Simulation summary

compound & case & method & remark & net charge on O from ground-state IAO population analysis [e] \\
\hline
SiO$_{2}$/4H-SiC(1$\bar{1}$00) interface & O atom (bonded to 2 Si at 1.63 to 1.65 Å with an angle of 124°; 3.1 Å from the defect's centre; 0.3 Å into the amorphous SiO2 from the interface) at interstitial H (charge -1; 1.2 Å into the amorphous SiO2 from the interface) in a stack & HSE06 & one small model of the interface; its carriers may lie in a trap of the stack's own; atoms move off their sites; the H stays a proton, with its electrons on the stack's own atoms & -0.88 \\
a-Al$_{2}$O$_{3}$/β-Ga$_{2}$O$_{3}$($\bar{2}$01) & O atom (bonded to 1 Al at 1.78 Å and 2 Ga at 1.85 to 2.02 Å; 1.9 Å from the defect's centre; 0.7 Å into the amorphous Al2O3 from the interface) at an O vacancy (charge +2; 0.8 Å into the β-Ga2O3 from the interface) in a stack & HSE06 & one small model of the interface; the glass has partly ordered; includes a wider rearrangement of the stack & -0.80 \\
amorphous HfO2 on amorphous In2O3 & O atom (bonded to 2 Hf at 2.02 to 2.06 Å and 1 In at 2.04 Å; 3.1 Å from the defect's centre; 1.2 Å into the amorphous HfO2 from the interface) at interstitial H (charge +1; 1.0 Å into the amorphous In2O3 from the interface) in a stack & HSE06 & one small model of the interface & -0.75 \\
La-doped HfO2/SiO2 on Si(001) & O atom (bonded to 1 H at 1.00 Å, 2 Hf at 2.15 to 2.17 Å and 1 La at 2.49 Å; bonded to the added H; 2.2 Å into the amorphous HfO2 from the SiO2/HfO2 interface nearest the channel's upper face) at an O vacancy with added H (charge +3; 2.2 Å into the amorphous HfO2 from the SiO2/HfO2 interface nearest the channel's upper face) in a stack & HSE06 & one small model of the interface; includes a wider rearrangement of the stack; atoms move off their sites; the passivant doesn't stay bonded at the defect & -0.73 \\
non-crystalline HfO$_{2}$ layer over a non-crystalline InGa$_{3}$Zn$_{2}$O$_{8}$ underlayer & O atom (bonded to 1 Zn at 1.93 Å and 2 Hf at 2.02 to 2.15 Å; 3.5 Å from the defect's centre; 1.9 Å into the amorphous HfO2 from the interface) at an O vacancy (charge 0; 1.1 Å into the amorphous HfO2 from the interface) in a stack & HSE06 & one small model of the interface & -0.93 \\
Al$_{2}$O$_{3}$/Al$_{0.25}$Ga$_{0.75}$N(0001) & O atom (bonded to 3 Al at 1.74 to 1.85 Å; 2.9 Å from the defect's centre; 1.3 Å into the amorphous Al2O3 from the interface at the N face (000-1) of Al0.25Ga0.75N) at an N dangling bond (backed by two Ga and one Al) with S in place of the N (charge 0; 0.6 Å into the Al0.25Ga0.75N from the interface at the N face (000-1) of Al0.25Ga0.75N) in a stack & HSE06 & one small model of the interface; the glass has partly ordered & -0.90 \\
non-crystalline Al$_{2}$O$_{3}$ layer over a non-crystalline In$_{3}$GaZn$_{2}$O$_{8}$ underlayer & O atom (bonded to 2 Al at 1.93 to 1.98 Å, 1 Zn at 1.98 Å and 1 In at 2.18 Å; 3.0 Å from the defect's centre; 0.5 Å into the amorphous In3GaZn2O8 from the interface) at an In vacancy with added H (charge -2; 2.3 Å into the amorphous In3GaZn2O8 from the interface) in a stack & HSE06 & one small model of the interface; includes a wider rearrangement of the stack; atoms move off their sites & -1.00 \\